Calculations on a cluster of 5 Zn atoms on a WS2 monolayer (unreacted with the surface) with r²SCAN+rVV10 (remark: this method missed its lab check; a larger cell may hold a lower, longer shape) yield an energy of the heaped or upright form less the flat-lying form of 0.03 eV.